When a Ga atom (bonded to 4 O at 1.82 to 1.89 Å) (the lower in coupling of 2 such) in a-GaZnO (Ga:Zn = 1:2) (defect-free, quenched sample 7) is calculated with r²SCAN (remark: such values missed their lab check; a learned potential made the glass), the ⁷¹Ga quadrupolar coupling constant C_Q is 13.9 MHz and the asymmetry ηQ of the quadrupole coupling tensor is 0.69. We ran RPBE//rev-vdW-DF2 on the reaction NiCl2* + SiI3* → NiCl* + SiClI3* on Ni/Si-terminated NiSi(010) (axes b < a < c) (remark: an adsorbate has partly split; a reactant or product has no intact minimum; further bonds break past the saddle) and found that its energy barrier measured from the isolated adsorbed reactants is 0.46 eV. When Zr on Hf's site next to interstitial N in monoclinic HfO2 in P21/c (charge +2, spin 1/2, about C1 symmetry, nucleus: Hf with 7 O at 2.03 to 2.43 Å, 3.28 Å from the atom with the most spin) is calculated with r2SCAN on HSE06 geometries, the site spin magnetisation (Voronoi-cell integration) is 0.008 electrons. When an intermediate species in the vapor-phase ligand exchange of W(CH₃)₃Br₂ with Al(CH₃)₃ producing W(CH₃)₄Br and Al(CH₃)₂Br (doublet, with both the old and the new bonds) is calculated with r2SCAN-D4//ωB97X-D3(BJ) (ωB97X-V for some structures) (remark: not checked against measurements; strong spin-orbit coupling is left out), the ΔH_298 with respect to the isolated reactants is -27.0 kJ mol⁻¹. When the band of the bend of OH bonded to Si (mixed with the Si-O stretch of OH bonded to Si; motion of the slab's own bonds; 5 modes per cell) at the reacting site after the step O-SiMe3* + Al2Me6 → O-Al2Me5* + SiMe4 (earlier: SiMe3(NMe2) binds at O-H and loses NMe2 as HNMe2) on α-cristobalite SiO₂(101) with a single-silanol density of 4.9 nm⁻² (1.6 nm² cell) is calculated with GGA-PBEsol (remark: such values missed their lab check in r2SCAN+rVV10; the product may have lower forms), the intensity-weighted mean harmonic frequency is 872 cm-1. When the etch step *TiCl + HCl(g) → *TiCl-Cl + H (on 1 O) (HCl splitting its H-Cl bond; once the site has reacted with 1 HCl) on bare anatase TiO2(001) (1.28 nm² cell) is calculated with rev-vdW-DF2//r2SCAN+rVV10 (remark: not checked against measurements; other bonds change too; the product isn't quite the equation's; the surface is metastable, as it has a lower form), the reaction energy relative to the separated reactants is -0.56 eV. We ran RPBE + transition-state theory with a kT/h prefactor on a non-defective Hf-O bond near the HfO₂-on-GaN(0001) interface (1.4 Å into the amorphous HfO2 from interface 1, the Ga face, (0001), of GaN against HfO2, total charge 0, reaction: among the atoms of Hf-O + H2, a step that breaks H-H and forms O-H, Hf-H and Hf-H) (remark: one path at one site in one model; a more direct path may be much lower; not checked against measurements) and found that its log10 of the ZPE-corrected forward rate constant in s⁻¹ at 125 °C is 2.0, its log10 of the ZPE-corrected forward rate constant in s⁻¹ at 400 °C is 6.7, its decadic logarithm of the ZPVE-corrected rate constant of the reverse reaction in s⁻¹ at 125 °C is 1.7 and its decadic logarithm of the ZPVE-corrected rate constant of the reverse reaction in s⁻¹ at 400 °C is 6.5. When the etch step (*N)2(*NH)SiF + HF(g) → (*N)(*NH)SiF2 + *NH (HF breaking the Si-N back bond (to *N)) on amorphous Si₃N₄ with F and NH surface densities of 4.3 and 4.3 nm⁻², respectively (at the Si that starts bonded to F at 1.59, N at 1.69, N at 1.80 and N at 1.84 Å, whose 1.80 Å bond breaks, 1.16 nm² cell) is calculated with r2SCAN+rVV10 (remark: one patch of a glass that a learned potential made; one site of one small amorphous model; the surface is metastable, as it has a lower form), the vacuum-aligned HOMO level of the starting slab is -6.24 eV, the slab LUMO energy vs. vacuum before the reaction step is -2.20 eV, the change in outward dipole moment per cell from the initial surface to the transition state is -0.18 e Å and the transition-state Hirshfeld charge of the reacting nitrogen atom is -0.28 e. We ran r2SCAN ΔSCF on r2SCAN+rVV10 geometries on an Al atom (bonded to 3 C, and to F of the surface) of intact adsorbed AlMe3 on AlN(0001), with three F for every four top Al atoms (coverage 1.00 per nm²) (remark: its lab check passed, but had no case like this; the slab has an unscreened polarization field; the slab's own field lowers the top's lines by roughly 0.55 eV against the substrate's; a bond of the surface opens) and found that its binding energy offset of the aluminum 2p3/2 photoemission peak from the substrate's own peak is 0.76 eV and its Al 2p3/2 CLS in the initial-state approximation, relative to the substrate peak is 0.20 eV. We ran HISS + one-dimensional multiphonon theory with HSE06 coupling on the Zn(Ga)–V(Ga) complex in wurtzite gallium nitride (net spin 0 μB at charge 0 and 1 μB at charge -1, in a metastable form at charge -1) (remark: the same atoms are lower as another defect; such values missed their lab check badly, and real capture can be far faster) and found that its σn (direct multiphonon, 300 K, q = 0) is 4.9e-16 cm². We ran DD-PBE0 on HSE06 geometries on the Si(Zr)–V(O) complex in monoclinic zirconia in P2₁/c (charge +1, spin 1/2, on the O site with 3 Zr at a mean 2.09 Å, about C1 symmetry, nucleus: O with 4 Zr at 2.16 to 2.35 Å, 5.96 Å from the atom with the most spin) (remark: this charge is never the stable one) and found that its ¹⁷O isotropic hyperfine coupling constant is -18.4 MHz, its anisotropic part b of the ¹⁷O hyperfine interaction (A∥ = a_iso + 2b) is -1.30 MHz, its oxygen-17 quadrupole coupling constant (QCC) is -1.16 MHz and its site spin magnetisation (Voronoi-cell integration) is 0.013 electrons. We ran CCSD(T)//ωB97X-D3(BJ) on gaseous Nb(SiH3)Cl4 (name: tetrachloro(silyl)niobium) (remark: not checked against measurements) and found that its vertical ionization potential is 9.46 eV, its adiabatic ionization energy (rearranged cation) is 7.57 eV, its vertical EA is 2.33 eV, its EA_adiab is 2.82 eV and its vertical detachment energy of the anion is 3.20 eV. When a single Hf adatom at a close-packed step of V(110) is calculated with r2SCAN+rVV10 (remark: this method missed its lab check on metal adatoms), the energy change on adsorbing a free atom at the step's foot (negative if bound) is -6.582 eV. We ran r2SCAN+rVV10 on Cl adatom on a freestanding 2H-WTe₂ monolayer (remark: not checked against measurements) and found that its binding energy of the free neutral atom to the sheet (positive if bound) is 1.40 eV. When Ge-doped BP (F-43m, 3.12% of B sites substituted, 1.3×10²¹ cm⁻³) (periodic array of neutral dopants, at the undoped r2SCAN lattice, no spin-orbit coupling) is calculated with TASK on r2SCAN geometries (remark: not checked against measurements), the Fermi velocity relative to that of the undoped band, corrected for supercell zone folding is 1.01, the retained spectral weight (unfolded band, Fermi surface) is 81 %, the Ge character of the band at the Fermi surface is 6.3 % and the Fermi-surface band character from the original atom on the dopant site, before substitution is 1.2 %. When an extra V atom in amorphous Si3N4 (Fermi level at mid-gap) is calculated with r2SCAN+rVV10 on r2SCAN geometries (remark: not checked against measurements; a learned potential made the glass; no lower charge was tried; the guest binds to a flaw of the glass in some cells), the lowest-energy charge state is 0.00 e. We ran HSE06 on r2SCAN geometries on (100) cleavage of strontium oxide in Fm3̄m (cut between atomic planes 2.58 Å apart, with Sr and O outermost on both sides) (remark: not checked against measurements) and found that its ideal work of separation to form two surfaces relaxed with (1×1) periodicity is 1.096 J m⁻². We ran HSE06 on r2SCAN+rVV10 geometries on Ti-doped polar orthorhombic Hf₀.₅Zr₀.₅O₂ (Pca2₁) with Ti on 12.5% of cation sites ((001) film at -2% biaxial strain, one quasi-random Hf14Zr14Ti4O64 cell, uniform polarization reversal through the tetragonal structure) (remark: not checked against measurements) and found that its energy barrier for polarization reversal is 67.8 meV per formula unit. When the intermediate in the aqueous cleavage of the Si-O bond of Si(OH)2-O in the ring Si(OH)2O(SiH2O) (a cluster model of strained SiO2) by water (helped by NH3) (3 further explicit waters, etchant at 1 mol/L, associative path; at this point: adduct) is calculated with B3LYP-D4/C-PCM, the r(Si–O_leaving) is 2.000 Å. When Cu on Si's site in HfSiO4 in I41/amd is calculated with r2SCAN with HSE06 band edges (remark: less sure for a partly filled d or f shell; the host's gap may be too narrow; this method missed its lab check), the (0/+) CTL above the VBM is 0.61 eV, the (0/+) CTL below the CBM is 6.64 eV, the (−/0) CTL above the VBM is 1.70 eV, the (−/0) CTL below the CBM is 5.54 eV, the (2−/−) CTL above the VBM is 3.21 eV and the (2−/−) CTL below the CBM is 4.03 eV. When a polar Pca2_1 HfO₂(001) slab between the Ti faces of two TiN(111) electrodes shorted together (8 cation planes thick, rock-salt TiN strained to fit the film, abrupt single-domain model, polarization counted from cubic fluorite, with 1/2 O removed and 1/2 N added for each outermost cation at its top interface, at the bottom electrode) is calculated with spin-polarized r2SCAN+rVV10 on geometries relaxed without spin (remark: the same calculation in r2SCAN+rVV10 missed its lab check; a band edge is near the Fermi level in r2SCAN+rVV10, so carriers may spill into the film; electrons in the film probably pin an interface's barrier; includes any change in the interface's bonding), the switching-induced shift of the electron injection barrier (P away from minus toward the electrode) is -0.28 eV. We ran optB86b-vdW on r2SCAN geometries on Y migration by the vacancy mechanism in Ti2CN in I41/amd (an ordered alloy, on Ti's site, paired with a vacancy of Ti) (remark: not checked against measurements; activation energies built on it missed their lab check) and found that its activation energy for migration in three dimensions is 4.35 eV and its highest saddle-point energy for solute jumps, relative to the most stable solute–vacancy pair is 4.12 eV. We ran PBEsol ΔSCF on r2SCAN+rVV10 geometries on a Cl atom (bonded to Ga of the surface; accepting an H bond from O) of reacted HCl (split into Cl (on Ga) and H (on O)) on beta-Ga₂O₃ (010) (clean surface) (coverage 0.73 per nm²) (remark: its lab check passed, but had no case like this; the surface is metastable, as it has a lower form; other products may be lower) and found that its Cl 2p3/2 core ionization energy (relative to the vacuum level of the surface with no adsorbate, calibrated using one experimental peak) is 204.65 eV. When the Be(C) defect in vanadium aluminum carbide in P6₃/mmc is calculated with RPBE on r2SCAN geometries (remark: not checked against measurements), the dissolution energy of Be with bulk Be and diamond as reference states is 3.06 eV.